First-principles data

Crystal & Space group & System & Method & Remark & Result \\
\hline
PtCo₃Si₈ & C2/m & - & RPBE & doubtful: it includes the strain energy of another functional's geometry & energy of formation -0.4 eV/atom \\
ordered Hf₀.₅Zr₀.₅O₂ & P-4m2 & - & PBEsol & - & elastic constant C33 325.1 GPa; elastic constant C44 29.49 GPa \\
ZnCd₂SeTe₂ & Imm2 & +1% equibiaxial strain in (100) & PBEsol & - & calculated smallest direct gap 0.404 eV \\
Sn₃CdS₂Se₂ & R-3m & -0.5% equibiaxial strain in (0001) & SCAN & - & calculated band gap 0.0 eV \\